Simulation summary

elpasolite Cs2NaScF6 in Fm-3m was studied in HSE06, where its computed direct band gap equals 9.46 eV.
NaBaBi in P-62m was studied in HSE06, where its computed direct band gap equals 0.84 eV and its computed fundamental gap including spin–orbit effects equals 0.39 eV.
Ca4Ge3O10 in Cmce was studied in r2SCANh, where its computed direct band gap equals 5.47 eV, its crystal density equals 4.511 g/cm³ and its energy relative to competing phases equals 154 meV per atom.
Within HSE06, Mg2AsN3 in Cmc21 is found to have a computed direct band gap of 4.22 eV.
Fe2O3 in Ia-3 was studied in r²SCAN, where its computed direct band gap equals 1.16 eV. Experimentally, Fe2O3 (corundum, R-3c) has a smallest direct gap of 2.58 eV (photoelectrochemical spectral response).
CuGaGeS4 in I-4 was studied in HSE06, where its computed direct band gap equals 2.76 eV.
Within r2SCAN+rVV10, AgMg2AlSe4 in I-42m is found to have a computed direct band gap of 2.45 eV.
Within r2SCAN+U, BiMn2O2(AsO4) in Pnma is found to have a computed direct band gap of 2.33 eV.
K2AgF4 in P21/c was studied in HSE06, where its computed direct band gap equals 3.47 eV.
Within HSE06, Sr3Al2O6 in Pa-3 is found to have a computed direct band gap of 5.70 eV. In experiments on Sr3Al2O6 (Pa-3), the band gap is 6.3 eV.
Within r²SCAN, HgGa2O4 in Fd-3m is found to have a computed direct band gap of 1.19 eV.
As in I213 was studied in HSE06, where its computed direct band gap equals 1.83 eV. When As (orthorhombic, Cmce) is measured, the band gap is 0.3 eV (approximate, electrical gap, conductivity vs temperature).
Ruddlesden–Popper NaLaTiO4 was studied in HSE06, where its computed direct band gap equals 4.37 eV.
Within HSE06, KZnAsO4 in I-4 is found to have a computed direct band gap of 5.43 eV.
Within HSE06, Tl2SnAs2Se6 in P-3 is found to have a computed direct band gap of 1.37 eV.
thallium gallium selenide in I4/mcm was studied in HSE06, where its computed direct band gap equals 0.93 eV.